r²SCAN+D3(BJ)-ATM gives ZrTiSe4 (space group P2/m) a D(E) averaged from about 0.4 eV below to about 0.4 eV above EF of 0.174 states/eV per atom.